With r2SCAN meta-GGA, we obtain for Li₂Ag₄In₃ (space group C2/m) a shear elastic modulus of 14 GPa and a modulus of elasticity of 40 GPa.
With r2SCAN+rVV10, we obtain for Ni₃Cu₇ (space group R3̄m) a shear elastic modulus of 73 GPa and a modulus of elasticity of 195 GPa.
With r2SCAN meta-GGA, we obtain for CaBiO₂Cl (space group P2₁/m) a density of 5.31 g/cm3, a formation energy ΔEcp relative to the most competing phases of -63 meV atom⁻¹ and an E_coh of 4.50 eV/atom.
With r2SCAN meta-GGA, we obtain for W4Cr5 (space group I4/mmm) an average volume per atom of 14.1 Å³/atom.
With GW (G0W0@HSE06), we obtain for Ag₂CuAsS₄ (space group I4̄) (start: HSE06) a theoretical bandgap of 1.39 eV.
With r2SCAN meta-GGA, we obtain for CsBeAsO₄ (space group Pna2₁) a net spin moment of 0.00 μB/atom.
With PBE0, we obtain for Li2SiF6 (space group Fm-3m) a net spin moment of 0.00 μB/atom.
Calculations on CuAlTeSe (space group I2₁2₁2₁) with r2SCAN+rVV10 yield a heat of formation of -0.54 eV/atom.
With r2SCAN+U+rVV10, we obtain for Mn5SnCl12 (space group C2/m) an average volume per atom of 23.9 Å³/atom.
With r2SCAN+rVV10, we obtain for the (100) surface of ScTi (space group Pbcm) a work function φ of 2.97 eV.
Calculations on Pd on Si's site in CaSiP2 (space group P41212) with r2SCAN, against HSE06's band edges yield a donor energy level below the bottom of the conduction band of 1.23 eV, an acceptor ionisation energy (EA − EV) of 0.81 eV and a depth of the defect's deepest level from the nearer band edge of 0.81 eV.
With r2SCAN meta-GGA, we obtain for a bromine interstitial in SrGd₂O₄ (space group Pnma) a change in total cell magnetisation on addition of one bromine atom of 1 Bohr magnetons.
With the study of a defect (r2SCAN+rVV10, along one configuration coordinate), we obtain for Sb on Ge's site in Ge4Se9 (space group Pca21) a defect luminescence FWHM at 300 K of 0.40 eV and a total Huang-Rhys (HR) factor of the defect centre of 28.7.
Calculations on Ti₃Al₇ (space group I4₁/amd) with r2SCAN meta-GGA yield a density of 3.53 g/cm3, a formation energy ΔEcp relative to the most competing phases of 15 meV atom⁻¹, an E_coh of 4.36 eV/atom and a density of states at the Fermi energy of 0.44 per eV per atom.
Calculations on La₃CoGe₃ (space group C2/m) with r2SCAN meta-GGA yield a shear elastic modulus of 37 GPa and a modulus of elasticity of 93 GPa.
With r2SCAN+rVV10, against HSE06's band edges, we obtain for an arsenic-on-selenium substitution in Mg₄CdSe₅ (space group P3m1) a donor energy level below the bottom of the conduction band of 2.24 eV, an acceptor ionisation energy (EA − EV) of 1.03 eV, a depth of the defect's deepest level from the nearer band edge of 1.03 eV, a defect-related photoluminescence (PL) peak energy of 1.18 eV and a defect capture barrier Eb (classical) of 0.86 eV.